Computed values

r²SCAN+rVV10 run on Ga4PbSb2Te(001) surface (I-42m) finished: surface energy σ = 0.66 J/m^2
DFT (r2SCAN) run on S3Ta2Te (P2_1/m) finished: volumetric mass density = 7.04 g/cc, ΔE vs. competing phases = 49 meV atom⁻¹, cohesive energy per atom = 5.47 eV/atom, D(EF) = 0.26 per eV per atom
r²SCAN+rVV10 run on CsNdTe2 (R-3m) finished: volumetric mass density = 5.35 g/cc, ΔE vs. competing phases = -101 meV atom⁻¹
RPBE run on WNiP2 (P63/mmc), (10-14) surface, slab: large finished: RPBE adsorption energy of H2O = -0.57 eV, RPBE adsorption energy of NH3 = -0.85 eV, ΔE_H2O* − ΔE_NH3* calculated with RPBE = 0.28 eV
hybrid DFT (HSE06) run on ZnAl2Te4 (I-4) finished: calculated energy gap = 2.53 eV
DFT (r2SCAN) run on N2Ti3 (P-3m1) finished: ΔEf = -1.59 eV/atom
DFT (r2SCAN) run on CdZn4Te5 (P3m1), (10-10) surface finished: surface energy σ = 0.25 J/m^2
r²SCAN+rVV10 run on Ac2SnTe (I41/amd) finished: ΔEf = -1.41 eV/atom
DFT (r2SCAN) run on AlAu (Pnma) finished: modulus of elasticity in shear = 28 GPa, modulus of elasticity in tension = 78 GPa
revTPSS run on AsCuSiZr (P4/nmm) finished: net magnetic moment μ = 0.00 μB/atom
DFT (r2SCAN) run on Y2MgRh2 (Immm) finished: modulus of elasticity in shear = 32 GPa, modulus of elasticity in tension = 86 GPa
DFT (r2SCAN) run on ZrTiN2 (R-3m), interstitial H finished: single-atom hydrogen binding energy in the host = -1.73 eV, ΔV on adding one H atom = 2.8 Å3, change in total magnetization of the cell upon insertion of one H atom = 0.00 μ_B
hybrid DFT (HSE06) run on CuGaHg2S4 (I-4) finished: calculated energy gap = 1.02 eV
DFT (r2SCAN) run on CdGd3O (Pm-3m) finished: atomic volume = 22.7 Å³/atom
DFT (r2SCAN) run on FeNb48Si15(101) surface (P1) finished: surface energy σ = 2.56 J/m^2
DFT (r2SCAN) run on GeOsZr(20-21) surface (P-62m) finished: surface energy σ = 1.99 J/m^2
r²SCAN+rVV10 run on potassium hexabromohafnate (K2HfBr6) (Fm-3m) finished: bulk modulus B0 = 18 GPa
r²SCAN+rVV10 run on CuSe3Br (Pmna) finished: net magnetic moment μ = 0.00 μB/atom
HSEsol run on Bi12NiO28Ta3 (P1) finished: volumetric mass density = 9.50 g/cc, ΔE vs. competing phases = 64 meV atom⁻¹
hybrid DFT (HSE06) run on Bi3O6Sc (R-3) finished: calculated energy gap = 3.14 eV
RPBE run on V5Ga2C3 (R-3m), (01-12) surface (remark: on (01−12), next to Ga and V) finished: activation barrier Ea for dissociating gaseous N2 on the surface, calculated with the RPBE functional = 1.22 eV, RPBE activation energy for N2* dissociation = 1.61 eV, ETS for N2 dissociation in RPBE = 1.22 eV, RPBE dissociative adsorption energy of N2 (adjacent fragments) = -0.80 eV
hybrid DFT (HSE06) run on M-fergusonite thulium orthoniobate (remark: 4f levels left out) finished: calculated energy gap = 5.22 eV
DFT (r2SCAN) run on ScInS3 (I41/amd) finished: electron density-of-states effective mass = 0.94 m_e, valence-band DOS effective mass = 6.21 m_e, minimum CB to CB+1 separation ΔE_min around the CBM = 0.00 eV, lightest principal electron mass = 0.47 m_e, maximum directional electron effective mass = 5.64 m_e, abs(Ec↑ − Ec↓) = 0.00 eV
hybrid DFT (HSE06) run on Cl4Rb2Te (I4/mmm) finished: calculated direct gap Eg^dir = 3.18 eV
hybrid DFT (HSE06) run on BaO6SnTe (P312) finished: calculated direct gap Eg^dir = 4.65 eV, calculated electronic band gap Eg with SOC included = 4.56 eV
r²SCAN+rVV10 run on GaTa (Cmcm) finished: volumetric mass density = 12.98 g/cc, ΔE vs. competing phases = 52 meV atom⁻¹, cohesive energy per atom = 5.97 eV/atom, D(EF) = 0.21 per eV per atom
r²SCAN+rVV10 run on Hg4In2MgTe8 (I-4m2) finished: ΔEf = -0.38 eV/atom
r²SCAN+rVV10 run on Y3N2 (C2/m) finished: modulus of elasticity in shear = 75 GPa, modulus of elasticity in tension = 184 GPa
DFT (r2SCAN) run on AlFe2Re (P4/mmm) finished: volumetric mass density = 10.49 g/cc, ΔE vs. competing phases = 69 meV atom⁻¹, cohesive energy per atom = 5.26 eV/atom, D(EF) = 0.24 per eV per atom
DFT (r2SCAN) run on C36NiSi35 (P3m1) finished: atomic volume = 10.4 Å³/atom
RPBE run on BaCu9Sn4(001) surface (I4/mcm) (remark: on (001), C next to Cu, O to Ba and Cu) finished: activation barrier Ea for dissociating gaseous CO2 on the surface, calculated with the RPBE functional = 1.056 eV, RPBE activation energy for CO2* dissociation = 1.20 eV, ETS for CO2 dissociation in RPBE = 1.06 eV
derived from a search for surface states (r²SCAN+rVV10) run on barium ditelluride (BaTe2) (I4/mcm) (remark: may differ on a face or cut of like energy) finished: surface-to-bulk band gap ratio (semilocal DFT) = 97 %